Calculated properties

Within PBE+D3(BJ), a sheet of Cd2SnBr6 (cadmium tin bromide) is found to have an ionization energy of 6.68 eV.

Nb3Mo3C4 (niobium molybdenum carbide) (P4mm) (+1.6% (001) biaxial strain) was studied in r2SCAN, where its mean atomic volume equals 12.6 Å³/atom.